Computed values

PBE0-D3(BJ) on r2SCAN+rVV10 geometries run on amorphous As2Se3, reaction As-As + HF → As-F + H-As of one molecule with one As-As bond, mean over 3 typical bonds (remark: the same calculation in r2SCAN+rVV10 missed its lab check on reaction energies; a learned potential made the glass) finished: reaction energy ΔE referenced to the isolated molecule and the bare glass, negative if favorable = 0.71 eV
r2SCAN on r2SCAN+rVV10 geometries run on amorphous SiC:H with a hydrogen content of 42 at.% (simulation cell Si40C44H60), reaction Si-CH3 + H2S → Si-SH + CH4 of one molecule with one Si-CH3 bond, bond length 1.89 Å, site chosen for a low product, attacked atom Si (4 C), leaving atom C (3 H, 1 Si, at 104°, 109° and 122° to the bond) (remark: the same calculation in r2SCAN+rVV10 missed its lab check on reaction energies; the glass is a bond-switching model) finished: E_products − E_reactants (free molecule and empty glass as reactants, byproduct removed to the gas phase) = -0.92 eV
r2SCAN+rVV10 run on Ge(111) with one H on each top Ge atom, etch step (*Ge)2GeI2 + I2(g) → (*Ge)GeI3 + *GeI (I2 breaking the Ge-Ge back bond; once the site has reacted with 1 HI), surface unit cell of 1.25 nm² (remark: not checked against measurements; a ligand bridges two atoms, which the equation doesn't show; other bonds change too) finished: reaction energy from the separated reactants to the product = 0.44 eV
r2SCAN+rVV10//rev-vdW-DF2 run on step MoI4* + SiCl3* → MoI3* + SiCl3I* on the Mo/Si-terminated (110) facet of tetragonal MoSi2 (remark: this method puts whole depositions too far uphill) finished: reaction energy relative to isolated adsorbed species, without coadsorbate interactions = 1.00 eV
HSE06-D3(BJ)//r2SCAN+rVV10 run on amorphous Si3N4 with 4.3 F and 4.3 NH per nm², etch step (*N)2(*NH)SiF + HCl(g) → (*N)(*NH)SiClF + *NH (HCl breaking the Si-N back bond (to *N)), at the Si that starts bonded to F at 1.59, N at 1.69, N at 1.80 and N at 1.84 Å, whose 1.80 Å bond breaks, 1.16 nm² cell (remark: not checked against measurements; a ligand bridges two atoms, which the equation doesn't show; its edge-sharing tetrahedra may be unusually reactive; one patch of a glass that a learned potential made; one site of one small amorphous model; the surface is metastable, as it has a lower form) finished: reaction energy from separated reactants to product = 0.13 eV
rev-vdW-DF2 run on bond scission of adsorbed OCHCH2CO that gives OCCH2CO* and H* on iridium (100) (remark: not checked against measurements) finished: reaction energy relative to isolated adsorbed species, without coadsorbate interactions = -0.53 eV
optB88-vdW//rev-vdW-DF2 run on SiHF2(ads) → SiHF(ads) + F(ads) on HfSi(210) (Si termination, b < c < a setting) (remark: not checked against measurements) finished: reaction energy relative to isolated adsorbed species, without coadsorbate interactions = -0.24 eV
rev-vdW-DF2//r2SCAN+rVV10 run on diamond(111) with one H on each top C atom, etch step (*C)2CH2 → the surface without it + CH2(g) (CH2 leaving; once the site has reacted with 1 H2), 0.88 nm² supercell (remark: not checked against measurements; the path was followed in a higher electronic state) finished: reaction energy to the adsorbed products, before desorption = 3.88 eV
RPBE//rev-vdW-DF2 run on bond scission of adsorbed AlCl3 that gives AlCl2* and Cl* on rhodium (100) (remark: this method puts whole depositions too far uphill) finished: reaction energy relative to isolated adsorbed species, without coadsorbate interactions = -0.35 eV
optB88-vdW//rev-vdW-DF2 run on the reaction Zr(CH2)(CH3)* → Zr(CH3)* + CH2* on Al-terminated D023-ZrAl3(110) (remark: this method puts whole depositions too far uphill) finished: reaction energy relative to isolated adsorbed species, without coadsorbate interactions = 0.13 eV
r2SCAN+rVV10//rev-vdW-DF2 run on splitting of surface-bound SiH2Cl2 into adsorbed SiH2Cl and one chlorine adatom on the silicon-terminated (112) face of tetragonal WSi2 precovered with 6.4 bromine atoms per square nanometer, 1.24 nm² surface supercell (remark: not checked against measurements; the surface itself rearranges; an adsorbed state may be short-lived; the layer rearranges into a higher form than its reference, and a lower one may exist; the layer has a lower arrangement that the search missed) finished: reaction energy relative to isolated adsorbed species, without coadsorbate interactions = -0.02 eV
r2SCAN+rVV10 run on amorphous SiO2 with 4.1 OH per nm², reaction O-H* + O-Cu(dmap)* → (O)2Cu* + Hdmap (later ligand exchange; following O-H* + Cu(dmap)2 → O-Cu(dmap)* + Hdmap; the grafted Cu is bonded to one O of the surface; dmap = 1-dimethylamino-2-propoxo), 1.45 nm² cell (remark: not checked against measurements; one patch of a glass that a learned potential made) finished: reaction energy to separated products at the most favourable site found = 2.36 eV
r2SCAN+rVV10//rev-vdW-DF2 run on the reaction HfI4* → HfI3* + I* on Hf/N-terminated HfN(100) (remark: this method puts whole depositions too far uphill) finished: reaction energy relative to isolated adsorbed species, without coadsorbate interactions = 0.30 eV
optB88-vdW//rev-vdW-DF2 run on dissociation of adsorbed SiH3SiH2SiH2 into adsorbed SiH2SiH2 and SiH3 on Ni/Si-terminated NiSi(010) (lattice parameters b < a < c) (remark: not checked against measurements; an adsorbate has partly split; a pose with a barely broken bond is lower) finished: reaction energy relative to isolated adsorbed species, without coadsorbate interactions = -0.32 eV
RPBE//rev-vdW-DF2 run on bond-breaking step that turns adsorbed RuCl(CO)3 into adsorbed Ru(CO)3 plus chlorine adatom on Al/Ru-terminated RuAl(110) (remark: this method puts whole depositions too far uphill) finished: reaction energy relative to isolated adsorbed species, without coadsorbate interactions = 0.04 eV
optB88-vdW//rev-vdW-DF2 run on the reaction Al(CH3)2Cl* → Al(CH3)Cl* + CH3* on Al-terminated NiAl(100) (remark: this method puts whole depositions too far uphill) finished: reaction energy relative to isolated adsorbed species, without coadsorbate interactions = -0.49 eV
RPBE//r2SCAN+rVV10 run on hydroxylated HfO2(-111) of the monoclinic phase, with 2.3 terminal and 2.3 bridging OH groups and 2.3 H2O per nm², reaction O-H* + Si2Cl6 → O-Si(SiCl3)Cl2* + HCl (first ligand exchange; SiCl3 = trichlorosilyl), 1.31 nm² surface cell (remark: not checked against measurements; other bonds change too) finished: overall reaction energy ΔE (isolated reactants → isolated products) = 0.24 eV, reaction energy from isolated reactants to adsorbed products (before desorption) = 0.29 eV, gaseous product desorption energy = -0.05 eV
optB88-vdW//rev-vdW-DF2 run on adsorbed AlCl2I → adsorbed AlCl2 + adsorbed I on θ-CuAl2(101) with Al/Cu termination (remark: this method puts whole depositions too far uphill) finished: reaction energy relative to isolated adsorbed species, without coadsorbate interactions = -0.11 eV
rev-vdW-DF2 on r2SCAN+rVV10 geometries run on amorphous In2O3, reaction In-O + NH3 → In-NH2 + H-O of one molecule with one In-O bond, lowest found in a search over such bonds (remark: the same calculation in r2SCAN+rVV10 missed its lab check on reaction energies; a learned potential made the glass; the search is unsure in glasses with a metal) finished: reaction energy ΔE referenced to the isolated molecule and the bare glass, negative if favorable = 0.54 eV
rev-vdW-DF2 run on loss of one O atom from adsorbed HCHO to the Mo(110) surface, leaving CH2* and O*, at a PF3 precoverage of 3.6 per nm², 1.12 nm² surface supercell (remark: not checked against measurements) finished: reaction energy relative to isolated adsorbed species, without coadsorbate interactions = -1.56 eV
r2SCAN+rVV10 run on a-La2Hf2O7, reaction Hf-O + H2O → Hf-OH + H-O of one molecule with one Hf-O bond, local environment of one typical 2.27 Å bond: 6 O around the attacked Hf, 2 Hf and 2 La around the departing O, with angles of 90°, 97° and 171° to the bond at the latter (remark: this method missed its lab check on reaction energies; a learned potential made the glass; other bonds change too; the search is unsure in glasses with a metal; the molecule falls apart with no barrier; the energy may include a settling of the glass) finished: reaction energy ΔE referenced to the isolated molecule and the bare glass, negative if favorable = -0.54 eV
PBE0-D3(BJ) on r2SCAN+rVV10 geometries run on borosilicate glass with a 4:15 molar ratio of boron to silicon (model composition Si30B8O72), reaction Si-O + NH3 → Si-NH2 + H-O of one molecule with one Si-O bond, at one 1.63 Å bond picked for a low transition state and for a low product, with the attacked Si bonded to 4 O, and the leaving O to 1 B and 1 Si at an angle of 137° to the bond (remark: the same calculation in r2SCAN+rVV10 missed its lab check on reaction energies; the glass is a bond-switching model) finished: reaction energy ΔE referenced to the isolated molecule and the bare glass, negative if favorable = -0.35 eV
rev-vdW-DF2 run on loss of one H atom from adsorbed HCOOH to the Ru(10-15) surface, leaving HCOO* and H*, at a CO precoverage of 8.9 per nm², 1.35 nm² surface supercell (remark: not checked against measurements; the layer rearranges into a higher form than its reference, and a lower one may exist; the search may have missed a lower arrangement of the layer) finished: reaction energy relative to isolated adsorbed species, without coadsorbate interactions = -0.47 eV
rev-vdW-DF2 run on SiH3Cl* → SiH2Cl* + H* on I-precovered, Si-terminated NbSi2(10-12) (5.2 I/nm²), 1.53 nm² surface supercell (remark: not checked against measurements) finished: reaction energy relative to isolated adsorbed species, without coadsorbate interactions = -0.41 eV